Simulation summary

## Zr5Se4 (space group I4/m)
r2SCAN, from the Fermi surface results
direction-averaged plasma frequency: 2.43 eV

## hexagonal Au<sub>2</sub>InGa<sub>2</sub> (space group P6<sub>3</sub>/mmc)
r2SCAN+rVV10, from the Fermi surface results
direction-averaged plasma frequency: 6.54 eV

## ScMo (space group P4/nmm)
r2SCAN, from the Fermi surface results
direction-averaged plasma frequency: 3.89 eV

## tetragonal Nb<sub>3</sub>Si<sub>2</sub> (space group P4/mbm)
r2SCAN+rVV10, from the Fermi surface results
direction-averaged plasma frequency: 4.04 eV

## orthorhombic NbAu (space group Cmme)
r2SCAN, from the Fermi surface results
direction-averaged plasma frequency: 6.17 eV

## rhombohedral Li<sub>3</sub>MgGe (space group R3m)
r2SCAN+rVV10, from the Fermi surface results
direction-averaged plasma frequency: 4.45 eV

## trigonal Sc<sub>2</sub>TaCo<sub>3</sub> (space group P-3m1)
r2SCAN+rVV10, from the Fermi surface results
direction-averaged plasma frequency: 3.72 eV

## hexagonal calcium digermanide (CaGe<sub>2</sub>) (space group P6<sub>3</sub>mc)
r2SCAN, from the Fermi surface results
direction-averaged plasma frequency: 1.49 eV